Within DFT-PBE, As3 Ba3 Cr1 (space group Cmce) is found to have a maximum site-projected spin moment of 2.900 μB.

Within DFT-PBEsol, Cd1 Cu3 O4 (space group Pm) (+1.2% biaxial strain in the (001) plane) is found to have a DOS(EF) of 0.632 states/eV per atom, an E_strain of 1.384 meV atom⁻¹ and an average in-plane stress (σxx + σyy)/2 (tensile > 0) of 1.482 GPa.

Within rigid-ion Morse (force field), Ba2SnTiO6 (space group P4/mmm) (+1% biaxial strain in the (110) plane) is found to have a cell volume per atom of 13.6 Å3/atom.

α-NaAlO2 (+1% uniaxial strain along [1-100]) was studied in revPBE, where its calculated band gap Eg equals 4.81 eV.

Within DFT-PBEsol, La1 O7 Sc1 Si2 (space group C2) (at 12 GPa) is found to have a cell volume per atom of 11.6 Å3/atom.

Within DFT-PBEsol, Be1 Mg1 O2 (space group P3m1) (+1% uniaxial strain along [1-100]) is found to have a cell volume per atom of 9.5 Å3/atom.

Fe2N3 (space group P-3m1) was studied in PET-OMat-S (machine-learned potential), where its wavenumber of the lowest-lying optical phonon at the Brillouin zone centre (negative if imaginary) equals 162.9 cm^-1.

WNbS2Te2 (space group P3m1) (on the lattice of WVS2Te2) was studied in rVV10, where its DOS(EF) equals 1.018 states/eV per atom.